First-principles data

tetragonal NbPt3Al2 intermetallic [#123] | r²SCAN+SOC (remark: doubtful: it includes the strain energy of another functional's geometry) | ΔEf: -0.88 eV per atom
trigonal HfNb2Ir9 intermetallic [#164] | HSE06 | ΔEf: -0.85 eV per atom
tetragonal HfZrSi2O8 [#82] | MACE-MPA-0 (machine-learned potential) | ΔEf: -3.24 eV per atom
NbMoCr3C2 [Cm] | r²SCAN+rVV10 | ΔEf: -0.07 eV per atom
rhombohedral Ca4N2ClI [#166] | PBEsol | ΔEf: -1.50 eV per atom
monoclinic Cr3W2 intermetallic [#12] | rMS-RPBEl (remark: doubtful: it includes the strain energy of another functional's geometry) | ΔEf: 0.16 eV per atom
trigonal ordered Sn0.25Si0.75O2 [#143] | r2SCAN | ΔEf: -2.63 eV per atom
monoclinic Fe8CoRhPt2 intermetallic [#12] | r2SCAN | ΔEf: -0.20 eV per atom
orthorhombic B3AlNP3 [#38] | SCAN (remark: doubtful: it includes the strain energy of another functional's geometry) | ΔEf: -0.52 eV per atom
orthorhombic MnCr2WO8 (manganese chromium tungsten oxide) [#65] | WC (remark: not the ground state; doubtful: it includes the strain energy of another functional's geometry) | ΔEf: -2.04 eV per atom
trigonal RbK2Nb3O9 (rubidium potassium niobium oxide) [#156] | SevenNet-0+D3(BJ) (machine-learned potential) | ΔEf: -2.51 eV per atom
monoclinic InGa7Al2As2Sb8 [#6] | LDA (remark: doubtful: it includes the strain energy of another functional's geometry) | ΔEf: -0.12 eV per atom
monoclinic HgTl2SnI4 (mercury thallium tin iodide) [#12] | r2SCAN | ΔEf: -0.68 eV per atom
hexagonal Pt2Ni3Cu5 intermetallic [#187] | SevenNet-0 (machine-learned potential) | ΔEf: 0.00 eV per atom
trigonal BaLaAu2Sn2 intermetallic [#164] | N12 (remark: doubtful: it includes the strain energy of another functional's geometry) | ΔEf: -0.73 eV per atom
tetragonal SrScAs (strontium scandium arsenide) [#139] | r2SCAN | ΔEf: -1.07 eV per atom